First-principles data

Q: What does ωB97X-D3(BJ) give for gaseous Y(NMe2)2(OH) (name: bis(dimethylamido)(hydroxo)yttrium)?
A: The Hirshfeld charge of the yttrium atom is 0.88 e, the Hirshfeld partial charge on each N(CH3)2 ligand is -0.27 e and the Hirshfeld partial charge of the OH fragment is -0.33 e.

Task: estimate the PBEsol on HSE06 geometries result for a pair made of a silicon substitutional on gallium and a lithium substitutional on gallium in hexagonal GaN (charge 0, spin 1/2, about Cs symmetry, nucleus: Li with 3 N at 1.95 to 2.02 Å, part of the defect, 2.47 Å from the atom with the most spin).
Answer: isotropic HFCC of ⁷Li -2.65 MHz, axial component b of the ⁷Li hyperfine tensor (A∥ = A_iso + 2b) 1.47 MHz, CQ(⁷Li) -0.32 MHz and Voronoi spin population of the atom 0.017 electrons

Q: What does PBEsol give for B diffusion along the coincidence interface of Rh(111) with bcc Ta(110) (matched at 6:5 surface cells, rotated by 19.5°, Ta strained by -0.4% and -2.4%) (remark: the same calculation in r2SCAN missed its lab check; an idealized interface)?
A: The migration activation energy Em of the B interstitial along [1̄01] is 1.69 eV and the migration activation energy Em of the B interstitial along [12̄1] is 1.69 eV.

Task: estimate the LAK on r²SCAN geometries result for an O atom (bonded to 3 In and 1 Ga at 1.89 to 2.59 Å) in a-InGaO (In:Ga = 1:1) (pristine structure from quench run 5) (remark: such values missed their lab check; a learned potential made the glass).
Answer: NQCC C_Q for ¹⁷O -3.19 MHz

Task: estimate the optB88-vdW on rev-vdW-DF2 geometries result for an ordered monolayer of the carboxylic acid C12H25NO2 (R-COOH → RCOO* + ½ H2, R = 11-aminoundecyl) on adsorbate-free Mo(110) surface (areal density 4.77 nm⁻², 1-molecule supercell) (remark: this kind of calculation missed its lab check; such changes were mostly too negative; noisy by about 0.05 eV; a carboxylate has bent over, and binds through its carbon too).
Answer: work function shift ΔΦ on coating -1.61 eV

Q: What does LAK on r²SCAN geometries give for a Ga atom (bonded to 4 O; 2.49 Å from the defect) at an O vacancy (charge +2; the missing O was bonded to 1 Ga and 3 Zn; nearest metals Zn at 1.8 Å, Zn at 2.1 Å, Zn at 2.3 Å, Ga at 2.5 Å and Zn at 3.2 Å) in amorphous Ga-Zn oxide (Ga:Zn = 1:5) (remark: such values missed their lab check; a learned potential made the glass)?
A: The ⁷¹Ga QCC (C_Q) is 18.2 MHz.

Q: What does HISS give for nitrogen at an interstitial site in bixbyite In₂O₃ [No. 206] (total spin moment of 1 μB in the +2 charge state and 2 μB in the +1 charge state) (remark: from an extrapolated curve; such values missed their lab check)?
A: The Franck–Condon shift dFC in charge state +1, from the geometry of charge state +2 is 3.74 eV.

Q: What does ωB97X-D3(BJ) give for the exchange reaction ReCl₅(g) + Al(CH₃)₃(g) → Re(CH₃)Cl₄(g) + Al(CH₃)₂Cl(g)?
A: The TS entropy for step 2 of 2 at 298 K and 1 bar relative to the separated reactants, triplet path is -170.8 J/(mol K) and the zero-point energy correction to the transition-state enthalpy of step 2 of 2 relative to separated reactants, triplet pathway is 7.8 kJ/mol.

Q: What does r²SCAN+rVV10 + harmonic transition-state theory on rescaled rev-vdW-DF2 geometries and vibrations give for outward diffusion of nitrogen at the Mo/Si-terminated tetragonal MoSi₂(110) surface (5 N adatoms per cell (9.3 per nm²), the least tightly bound one going from its lowest-energy absorbed state 2.15–4.3 Å deep to the lowest-energy one up to 2.15 Å deep, the rest staying on the surface) (remark: not checked against measurements; the layer reconstructs the surface, and other reconstructions may be lower)?
A: The decimal logarithm of the rate constant k in reciprocal seconds at 200 °C is 4.5, the decimal logarithm of the rate constant k in reciprocal seconds at 300 °C is 6.0 and the decimal logarithm of the rate constant k in reciprocal seconds at 400 °C is 7.1.

Q: What does rev-vdW-DF2//r²SCAN+rVV10 give for the reaction PH2* → PH* + H* (decomposition of an adsorbed fragment; the group's H moves to a surface Si atom that is two bonds from its site) at the two atoms of one dimer (Si-PH2 and Si-H) on otherwise clean Si(001)-2×1 with one C atom replacing the atom at the nearest equivalent top site not bonded to the site (lateral cell area of 2.36 nm²) (remark: r2SCAN+rVV10 missed its lab check on barriers; a bare dimer is flat rather than buckled in some state)?
A: The forward reaction barrier, Ea,fwd is 1.01 eV.

Q: What does binary-encounter-Bethe (BEB) theory on G0W0 levels//ωB97X-D3(BJ) give for gaseous Pt(OAc)2 (name: bis(acetato)platinum) (remark: not checked against measurements)?
A: The Maxwellian electron-impact ionization rate coefficient at Te = 2 eV is 6e-16 m³/s, the Maxwellian electron-impact ionization rate coefficient at Te = 3 eV is 4.5e-15 m³/s, the Maxwellian electron-impact ionization rate coefficient at Te = 5 eV is 2.8e-14 m³/s and the Maxwellian electron-impact ionization rate coefficient at Te = 10 eV is 1.5e-13 m³/s.

Task: estimate the rev-vdW-DF2 result for N/Pt(111) (10.6 N/nm² adlayer (5 per cell), weakest-bound atom in its most stable position, in the presence of the other adatoms) (remark: metastable, as a structure with two adatoms bonded lies lower).
Answer: lowest of the three vibrational frequencies of N (host atoms fixed) 506 1/cm, second lowest of the three N normal-mode frequencies in a rigid host 514 1/cm and highest of the three N normal-mode frequencies in a rigid host 592 1/cm